Simulation summary

Within r2SCAN+rVV10, wurtz-stannite Li2CdSnS4 is found to have a formation energy per atom of -1.01 eV per atom.

Within r2SCAN+rVV10, Mo2 O8 W1 (space group Cmmm) is found to have a formation energy per atom of -2.16 eV per atom.

B4 Ba4 Ca1 Cr1 O28 Si8 (space group Fmm2) was studied in PBE0, where its formation energy per atom equals -2.95 eV per atom.

Fe1 Ni2 O6 Sb1 (space group R3) was studied in r2SCAN, where its formation energy per atom equals -1.44 eV per atom.

Within r2SCAN, As3 Cd3 La1 (space group Ama2) is found to have a formation energy per atom of -0.69 eV per atom.

CrVO4-type indium orthophosphate was studied in r2SCAN, where its formation energy per atom equals -2.25 eV per atom.

Dy3 Se2 Sn1 (space group Immm) was studied in r2SCAN+rVV10, where its formation energy per atom equals -1.71 eV per atom.

H1 O2 Tl1 (space group Pmn2_1) was studied in r2SCAN, where its formation energy per atom equals -0.87 eV per atom.

In3 N4 Y1 (space group Cm) was studied in r2SCAN+rVV10, where its formation energy per atom equals -0.53 eV per atom.

Within r2SCAN, Al1 Ge6 Nd2 (space group C2/m) is found to have a formation energy per atom of -0.49 eV per atom.

As1 Mg2 P3 Sn2 (space group C2) was studied in HSE06, where its formation energy per atom equals -0.39 eV per atom.

Ca2 O3 Zn1 (space group Cmc2_1) was studied in r2SCAN, where its formation energy per atom equals -2.59 eV per atom.

Co1 O6 Ra4 (space group R-3c) was studied in r2SCAN+rVV10, where its formation energy per atom equals -2.25 eV per atom.

Cd1 Mg1 Te2 (space group P3m1) was studied in r2SCAN+rVV10, where its formation energy per atom equals -0.77 eV per atom.

Na2 Sc3 Te6 (space group C2/m) (spin polarization neglected) was studied in r2SCAN+rVV10, where its formation energy per atom equals -1.31 eV per atom.

Ca12 O32 Ru1 V7 (space group P1) was studied in r2SCAN, where its formation energy per atom equals -2.95 eV per atom.

Within r2SCAN+rVV10, Zn(NH3)CO3 (space group Pna21) is found to have a formation energy per atom of -1.08 eV per atom.

Within r2SCAN, Ti8FeRh3 (space group P4/mmm) is found to have a formation energy per atom of -0.52 eV per atom.

Mn2 Nb1 Pd9 (space group P4/mmm) was studied in r2SCAN, where its formation energy per atom equals -0.41 eV per atom.

Within r2SCAN+rVV10, BaZnP2O7 (barium zinc diphosphate) (space group P-1) is found to have a formation energy per atom of -2.67 eV per atom.

Ag2HgGeTe3S (space group Cm) was studied in HSE06, where its formation energy per atom equals -0.21 eV per atom.

Within r2SCAN, Au4 Ba8 O16 Re1 Sr1 (space group Pm) is found to have a formation energy per atom of -2.10 eV per atom.

Ag8 Al1 Cd16 Ga7 S32 (space group Cm) was studied in r2SCANh, where its formation energy per atom equals -0.78 eV per atom.

Within r2SCAN, Bi2 O10 Se3 (space group C2/c) is found to have a formation energy per atom of -1.01 eV per atom.